[DFT-PBEsol] orthorhombic Al2CuIr2MnZr2 (Fmm2, #42), (100) in-plane biaxial strain of +2.25%, no out-of-plane cell relaxation: density of states within about 0.4 eV of the Fermi energy = 0.567 states/eV per atom, energy difference ΔE with respect to the unstrained lattice = 18.83 meV per atom, avg. in-plane stress (+ = tension) = 8.687 GPa